Simulation summary

Calculations on La6PtO12 (R-3) with r²SCAN yield a pressure coefficient of the highest-frequency mode of 4.6 cm-1/GPa, a mode gamma of the highest-energy phonon of 0.94, a lowest mode Grüneisen parameter γ_i, excluding modes below 50 cm-1 of 0.65 and a bulk modulus of 125 GPa.

With r2SCAN and r2SCAN+rVV10, we obtain for Rb2As3 (Fmmm) a high-frequency dielectric constant of 5.22, a lattice contribution to the static dielectric constant of 2.49, an index of refraction of 2.28, a birefringence δ of 0.408, an optical reflectivity at photon energies below E_g of 0.153 and an electronic polarisability of 24.0 Å³ per formula unit.

With r2SCAN and HSE06, we obtain for Y3MnAlS7 (P6_3) a wavenumber ν̃ of the most intense IR line of 197 cm^-1, a maximum IR mode intensity of 1278 km/mol, an IR intensity summed over all modes of 6511 km/mol and an ω_LO,max of 499 cm^-1.

Calculations on ZnMnCrS4 (Imma) (at 300 K) with r²SCAN (remark: metallic, and in good metals electrons carry most of the heat; the lattice part leaves out scattering by electrons, so may be too high) yield an intragrain lattice thermal conductivity along a for a grain size of 100 nm of 4.3 W/m·K, a lattice thermal conductivity along the b axis within a single 100 nm grain of 5.4 W/m·K and a phonon thermal conductivity in the c direction inside one 100 nm grain of 4.6 W/m·K.

With r2SCAN+SOC, we obtain for hole carriers in PdGeSeS2 (C2/m) (remark: The undoped crystal's own electrons and holes change the coefficient by 10 μV/K or more up to 10¹⁸ per cm³ at 900 K, and the second set's often at heavier doping and lower temperature too. Those values hang on the gap, and on giving electrons and holes the same relaxation time. r2SCAN usually makes a gap too narrow. HSE06 gives these bands a gap of 2.03 eV) a Seebeck coefficient S at T = 900 K and doping concentration 1e+18 cm⁻³ of 680 μV/K, a Seebeck coefficient S at T = 900 K and doping concentration 1e+19 cm⁻³ of 510 μV/K, a Seebeck coefficient S at T = 900 K and doping concentration 1e+20 cm⁻³ of 317 μV/K and a Seebeck coefficient S at T = 900 K and doping concentration 1e+21 cm⁻³ of 155 μV/K.

Calculations on NbOBr3 (P-421m) with r2SCAN+rVV10 and r2SCAN (remark: signs depend on the cell's orientation) yield a piezo constant e14 of 0.00 C/m2 and a piezo constant e36 of 0.02 C/m2.

Calculations on BaLa2In2O7 (P42/mnm) with r²SCAN yield a frequency of the most intense Raman mode of 63 cm^-1, a percentage contribution of the strongest mode to the total integrated Raman intensity of 17, a Raman efficiency dS/dΩ of the most intense line of 83 ×10⁻⁹ per cm per sr, a spectrally integrated Raman efficiency (all bands) of 480 ×10⁻⁹ per cm per sr and a directionally averaged high-frequency permittivity of 4.33.

With r²SCAN, we obtain for LiNbWO6 (P-42_1m) (remark: signs depend on the cell's orientation) a piezo constant e14 of -2.09 C/m2 and a piezo constant e36 of -0.16 C/m2.

Calculations on NaBN2H6 (sodium hydrazinidoborane) (P2_1/c) with r²SCAN yield a high-frequency dielectric constant of 2.44, a lattice contribution to the static dielectric constant of 1.98, an index of refraction of 1.56, a birefringence δ of 0.029, an optical reflectivity at photon energies below E_g of 0.048 and an electronic polarisability of 6.91 Å³ per formula unit.

With r²SCAN, we obtain for Y2Pt2Sn (C2/c) a calculated E_gap with SO coupling of 0.00 eV.

With r²SCAN, we obtain for Ca2Cu3O5 (Cmmm) a mean linear CTE at room temperature of 13.2 ppm/K, a coefficient of thermal expansion at room temperature in the full quasiharmonic approximation of 14.0 ppm/K, an average Gruneisen parameter at room temperature of 1.47, a thermal pressure coefficient at room temperature of 4.3 MPa/K, a relative volume increase due to zero-point motion of 0.91 % of volume and an equilibrium volume at room temperature of 11.93 Å³ per atom.

With r2SCAN and r2SCAN+rVV10, we obtain for Se (C2221) (remark: signs depend on the cell's orientation) an electronic EO coefficient r63^el of -3.26 pm/V, an electronic EO coefficient r41^el of -2.57 pm/V and an electronic EO coefficient r52^el of -2.17 pm/V.

Calculations on Ca3Al3SbSi2O14 (P321) with r²SCAN yield an rms atomic displacement of calcium per Cartesian direction at 0 K of 0.052 angstrom, an rms atomic displacement of aluminum per Cartesian direction at 0 K of 0.044 angstrom, an rms atomic displacement of antimony per Cartesian direction at 0 K of 0.030 angstrom, an rms atomic displacement of silicon per Cartesian direction at 0 K of 0.042 angstrom and an rms atomic displacement of oxygen per Cartesian direction at 0 K of 0.058 angstrom.

With HSE06+SOC, we obtain for Zn5Te4Se (P3m1) a Seebeck coefficient along a at zero doping and T = 600 K of -316 μV/K and a Seebeck coefficient along a at zero doping and T = 900 K of -270 μV/K.

With r2SCAN+U, we obtain for Li4FeSbO6 (C2) (at 300 K) a median mean free path of heat-carrying phonons of 19 nm, a median group velocity v_g of the heat carriers of 4.3 km/s and a thermal-conductivity-weighted median phonon lifetime of 4.2 ps.

With r2SCAN+SOC, we obtain for mobile electrons in ScGaO3 (R-3) a Seebeck coefficient S at T = 900 K and doping concentration 1e+18 cm⁻³ of -862 μV/K, a Seebeck coefficient S at T = 900 K and doping concentration 1e+19 cm⁻³ of -663 μV/K, a Seebeck coefficient S at T = 900 K and doping concentration 1e+20 cm⁻³ of -465 μV/K and a Seebeck coefficient S at T = 900 K and doping concentration 1e+21 cm⁻³ of -266 μV/K.